Compound  Space group  Method  Shear modulus [GPa]  Young's modulus [GPa]
RbCo5Ti5F36  #2  r²SCAN+U  9  21